{"compound": "B20 RuGe", "method": "DFT-LDA", "vL (polycrystal) [km s⁻¹]": 5.577, "vt (polycrystal) [km s⁻¹]": 2.911, "θD from the mean sound velocity [K]": 403.8}
{"compound": "cubic SrCaMn2O6", "space_group": "Fm-3m, no. 225", "method": "MACE-MPA-0 (machine-learned potential)", "remark": "not the ground state", "vL (polycrystal) [km s⁻¹]": 7.172, "vt (polycrystal) [km s⁻¹]": 4.264, "θD from the mean sound velocity [K]": 626.1}
{"compound": "rock-salt yttrium bismuthide", "method": "CHGNet 0.3.0 (machine-learned potential)", "vL (polycrystal) [km s⁻¹]": 2.875, "vt (polycrystal) [km s⁻¹]": 1.286, "θD from the mean sound velocity [K]": 136.1}
{"compound": "CaF2-type cobalt disilicide", "method": "GFN1-xTB (tight binding)", "vL (polycrystal) [km s⁻¹]": 7.045, "vt (polycrystal) [km s⁻¹]": 3.046, "θD from the mean sound velocity [K]": 428.4, "measured": "Debye temperature = 520 K (calorimetric, low-temperature specific heat)"}
{"compound": "cubic Co3Fe", "space_group": "Pm-3m, no. 221", "system": "on the lattice of Pt3Fe", "method": "SevenNet-l3i5 (machine-learned potential)", "vL (polycrystal) [km s⁻¹]": 4.397, "vt (polycrystal) [km s⁻¹]": 2.086, "θD from the mean sound velocity [K]": 284.6}
{"compound": "ScNi2", "space_group": "Fd-3m", "method": "PET-OMat-S (machine-learned potential)", "vL (polycrystal) [km s⁻¹]": 5.905, "vt (polycrystal) [km s⁻¹]": 3.139, "θD from the mean sound velocity [K]": 437.0}
{"compound": "cubic LiRhIn2", "space_group": "Fm-3m, no. 225", "method": "PET-OMAD-S (machine-learned potential)", "vL (polycrystal) [km s⁻¹]": 4.176, "vt (polycrystal) [km s⁻¹]": 2.112, "θD from the mean sound velocity [K]": 276.5}
{"compound": "cubic HgTe (mercury telluride)", "space_group": "F-43m, no. 216", "method": "revPBE+D3(BJ)", "vL (polycrystal) [km s⁻¹]": 2.662, "vt (polycrystal) [km s⁻¹]": 1.174, "θD from the mean sound velocity [K]": 120.8, "measured": "longitudinal speed of sound = 2.76 km/s (298 K), Debye temperature = 141.5 K"}